Simulation summary

Crystal  Method  Elastic constant C44 [GPa]  Poisson's ratio (Hill average)  Longitudinal speed of sound in a polycrystal [km/s]  Transverse speed of sound in a polycrystal [km/s]  Elastic Debye temperature [K]  measured
rock-salt hafnium nitride  RPBE+SOC  111.0  0.257  5.772  3.300  477.5  C44 150 GPa (rock salt), Poisson's ratio 0.25 (cubic), Debye temperature 421 K (B1, calorimetric, computed per mole of metal atoms, not per mole of all atoms, low-temperature specific heat)